Simulation summary

formula; case; functional; mean separation of the defect's aluminum atom from 3 neighbouring oxygen atoms [angstrom]
alpha-aluminum oxide; Al self-interstitial, charge +1, C3 symmetry; RPBE at r2SCAN's lattice; 1.952